Calculated properties

According to RPBE, the (V_Cu + F_i) complex in CuAl in C2/m, No. 12 (V_Cu on Wyckoff 4i with nearest neighbor Al at 2.49 Å, β = 125°) (remark: not checked against measurements; a lower pair with a displaced host atom isn't counted) has a relative formation energy of F (most stable site = 0) under extreme Cu-rich conditions, at which a native defect forms at no energy cost of 0.15 eV, a relative formation energy of F (most stable site = 0) under extreme Al-rich conditions, at which a native defect forms at no energy cost of 0.15 eV and a formation energy relative to the most stable F site, at the midpoint of the chemical potential range of 0.15 eV.